Compound & Space group & Theory & Result & expt. \\
\hline
V15WP64 & C2 & r²SCAN & crystal density 3.68 g/cm³; energy relative to the most stable decomposition products 0 meV atom⁻¹; energy of cohesion 4.12 eV/atom & - \\
AgZnPO4 & P21/c & r²SCAN & crystal density 4.53 g/cm³; energy relative to the most stable decomposition products -9 meV atom⁻¹; energy of cohesion 4.51 eV/atom & - \\
TbAu6Zn6 & Immm & r²SCAN & crystal density 13.29 g/cm³; energy relative to the most stable decomposition products -12 meV atom⁻¹; electronic density of states at the Fermi level N(E$_{F}$) 0.29 per eV per atom & - \\
Ga$_{3}$O$_{2}$Sc$_{6}$ & #139 & r2SCAN+rVV10 & crystal density 4.30 g/cm³; energy relative to the most stable decomposition products 72 meV atom⁻¹; energy of cohesion 5.21 eV/atom; electronic density of states at the Fermi level N(E$_{F}$) 0.32 per eV per atom & - \\
potassium amide (KNH$_{2}$) & #11 & rev-vdW-DF2 & crystal density 1.75 g/cm³; energy relative to the most stable decomposition products -78 meV atom⁻¹ & density = 1.64 g/cm³ (298 K) \\
As$_{12}$Sn$_{3}$Sr$_{14}$ & #146 & r²SCAN & crystal density 4.77 g/cm³; energy relative to the most stable decomposition products -22 meV atom⁻¹; energy of cohesion 3.61 eV/atom & - \\
Li$_{5}$O$_{8}$Ti$_{3}$ & #166 & r²SCAN & crystal density 3.60 g/cm³; energy relative to the most stable decomposition products 25 meV atom⁻¹; energy of cohesion 5.64 eV/atom; electronic density of states at the Fermi level N(E$_{F}$) 0.15 per eV per atom & - \\
H-phase AlNTi$_{2}$ & - & r²SCAN & crystal density 4.35 g/cm³; energy relative to the most stable decomposition products -30 meV atom⁻¹; energy of cohesion 5.73 eV/atom; electronic density of states at the Fermi level N(E$_{F}$) 0.46 per eV per atom & density = 4.3 g/cm³ (H phase, from X-ray lattice parameters) \\
MoNb$_{2}$O$_{8}$ & #1 & r²SCAN & crystal density 4.39 g/cm³; energy relative to the most stable decomposition products 14 meV atom⁻¹; energy of cohesion 6.33 eV/atom & - \\
bowieite (rhodium(III) sulfide) & - & r²SCAN & crystal density 6.37 g/cm³; energy relative to the most stable decomposition products -22 meV atom⁻¹; energy of cohesion 4.57 eV/atom & density = 6.4 g/cm³ (298 K), cohesive energy = 4.61 eV per atom \\
BaBiO(BO3) & Pnma & r²SCAN & crystal density 6.46 g/cm³; energy relative to the most stable decomposition products -16 meV atom⁻¹; energy of cohesion 5.52 eV/atom & - \\
MgSeTeZn & #156 & r2SCAN+rVV10 & crystal density 4.50 g/cm³; energy relative to the most stable decomposition products 37 meV atom⁻¹; energy of cohesion 3.13 eV/atom & - \\
ordered Sn$_{0.5}$Si$_{0.5}$O$_{2}$ & #63 & r²SCAN & crystal density 4.96 g/cm³; energy relative to the most stable decomposition products 118 meV atom⁻¹; energy of cohesion 5.54 eV/atom & - \\
Zr2SiN & P63/mmc & r2SCANh & crystal density 6.06 g/cm³; energy relative to the most stable decomposition products 247 meV atom⁻¹ & - \\
CaGe$_{3}$La & #63 & r²SCAN & crystal density 5.22 g/cm³; energy relative to the most stable decomposition products 147 meV atom⁻¹; energy of cohesion 4.15 eV/atom; electronic density of states at the Fermi level N(E$_{F}$) 0.40 per eV per atom & - \\
GeSi3 & P-4m2 & r²SCAN & crystal density 3.15 g/cm³; energy relative to the most stable decomposition products 8 meV atom⁻¹; energy of cohesion 4.46 eV/atom & - \\